Formula & Symmetry & Case & Theory & Remark & Conduction-band effective mass [mₑ] \\
\hline
CdHgZn2Te4 & Cm & - & DFT (PBE) & - & 0.03 \\
Ge$_{2}$Sc$_{2}$SeTe$_{4}$ & Cm & - & r²SCAN+rVV10 & doubtful & 0.72 \\
AlGa$_{2}$ScN$_{4}$ & P3m1 & +3.6% biaxial strain in the (0001) plane & DFT (LDA) & - & 0.21 \\
GeSi$_{2}$N$_{4}$ & Pm & +1% biaxial strain in the (001) plane & DFT (PBE) & - & 0.39 \\
TiSi$_{2}$O$_{6}$ & C2 & - & DFT (PBEsol) & doubtful & 5.67 \\
Ge5Si7 & Pmm2 & - & DFT (PBEsol) & doubtful & 0.27 \\
scandium orthoniobate & P2$_{1}$ & - & PBEsol+U & doubtful & 2.37 \\
Ge5SiN8 & Pm & - & DFT (PBEsol) & - & 0.29 \\
NbBiC$_{2}$ & P6$_{3}$mc & - & DFT (PBE) & - & 0.44 \\
AlIn$_{4}$N$_{5}$ & I4/mmm & - & DFT (PBEsol) & - & 0.11 \\
Al$_{2}$LuLaO$_{6}$ & P$\bar{3}$m1 & +2.25% biaxial strain in the (11-20) plane & DFT (PBE) & - & 0.38 \\
Zr$_{3}$Hf$_{3}$N$_{4}$O$_{6}$ & Cm & +0.75% shear strain between [001] and [100] & DFT (r2SCAN) & - & 1.16 \\
Tl$_{3}$SbTe$_{3}$ & R3m & +1.5% shear strain between [1-100] and [0001] & PW91 & - & 0.20 \\
HfZrSnO6 & P3m1 & - & r²SCAN+rVV10 & - & 0.69 \\
HfZr2TiO8 & Pm & - & PBE+U & - & 1.16 \\
Zn$_{3}$S$_{2}$Te & P3m1 & - & DFT (LDA) & doubtful: the gap is so narrow that the bands may be inverted & 0.12 \\